Calculated properties

ωB97M-V//ωB97X-D3(BJ) run on the gas-phase dissociation AlCl2(Me-amd)⁺ → AlCl2 + Me-amd⁺ (rearranged), Me-amd: N,N'-dimethylacetamidinato (remark: not checked against measurements) finished: fragmentation energy at 0 K = 5.23 eV
r2SCAN ΔSCF on r2SCAN+rVV10 geometries run on β-Si3N4 (0001) with surface densities of 6.0 nm⁻² for NH2 and 6.0 nm⁻² for NH, Cl atom (in Cl2Hf; bonded to Hf; one of 2 alike) of the adsorbed product of the step N-H* + N-HfCl3* → (N)2HfCl2* + HCl (earlier: HfCl4 binds at N-H and loses Cl as HCl), coverage 0.67 per nm² (remark: its lab check passed, but had no case like this; the product may have lower forms) finished: BE(Cl 2p3/2) relative to E_vac of the surface prior to adsorption (single-line experimental calibration) = 202.17 eV
HSE06 run on baddeleyite-type HfO2, N_i, net spin 0 μB at charge +3 and 1 μB at charge +2 (remark: the host also self-traps holes; such energies were too low in their lab check) finished: vertical optical transition energy for hole ionization at q = +3 = 2.34 eV
r2SCAN-D4//ωB97X-D3(BJ) run on gas-phase dissociative ionization e⁻ + MoCl3(PMe3) → MoCl3⁺ + PMe3 + 2 e⁻ (remark: not checked against measurements; a ground state's spin is unsure) finished: reaction threshold energy from thermochemistry at 0 K = 10.29 eV
PBE0-D3(BJ)/SMD//B3LYP-D4 run on aqueous-phase hydrolysis of the Si-O linkage by H3O⁺ in the Si(CH3)2F-OSiH3 cluster representing a low-κ organosilicate dielectric, 3 further explicit waters, etchant at 1 mol/L, associative path (remark: this method missed its lab check; probably too high, as the hydronium must stay beside the bond) finished: Gibbs free energy of the reactant complex relative to the separated reactants at 25 °C = 30.8 kJ/mol, relative Gibbs free energy of TS1 (Si-O bond forming and 2 H transfers, 25 °C, separated reactants set to zero) = 99.4 kJ/mol, ΔG_PC relative to isolated reactants (T = 25 °C) = 48.2 kJ/mol
transition-state theory on r2SCAN+rVV10 run on a single Rh adatom at a B step (with a triangular microfacet) of Cu(111) (remark: this method missed its lab check on barriers; the adatom is metastable, as it's lower once it enters or rearranges the surface; only a scale, as the barrier is under 3 kT) finished: single-path rate of terrace migration by hopping at 25 °C = 4.5e+11 s⁻¹, single-path rate of terrace migration by hopping at 100 °C = 6.1e+11 s⁻¹, single-path rate of terrace migration by hopping at 250 °C = 8.7e+11 s⁻¹, single-path rate of terrace migration by hopping at 400 °C = 1.1e+12 s⁻¹
r2SCAN+rVV10 run on Ti(C5Me5)(OMe)3 adsorbed on bare C54-TiSi2(001), coverage 0.64 per nm², intact (remark: partly dissociated, with a bond stretched by over 18%; the thin slab distorts; the surface is metastable, as it has a lower form) finished: closest bonding distance of adsorbate Ti to surface Si = 2.70 angstrom, closest bonding distance of adsorbate C to surface Ti = 2.68 angstrom, closest bonding distance of adsorbate O to surface Ti = 1.95 angstrom, largest change in Ti-O bond length on adsorption = 0.327 angstrom, largest change in Ti-C bond length on adsorption = 0.132 angstrom, largest change in C-O bond length on adsorption = 0.029 angstrom
RPBE ΔSCF on r2SCAN+rVV10 geometries run on clean NiAl(110), C atom (bonded to 3 H and N; one of 8 alike) of intact adsorbed Sn(NMe2)4, coverage 1.08 per nm² (remark: not checked against measurements; partly dissociated, with a bond stretched by over 18%) finished: C 1s BE shift vs. C bonded to 3 H and N in Sn(NMe2)4(g) (WF of adsorbate-free surface added) = -1.11 eV